DFT results

Formula, Space group, Functional, Onset of strong absorption (10 per μm) [eV], Reflectance at 589 nm [%], Refractive index at 589 nm, Extinction coefficient at 589 nm, Refractive index at 193 nm, Extinction coefficient at 193 nm, experiment
H4Pb2CuO4Cl2, P4mm, evGW@r2SCAN, 8.264, 6.676, 1.697, 0.000, 1.874, 0.000, "refractive index 1.98 (diaboleite, single crystal)"
BiBa5PO2, #8, HSE06 hybrid DFT, 2.301, 29.43, 3.355, 0.229, 1.357, 1.330, -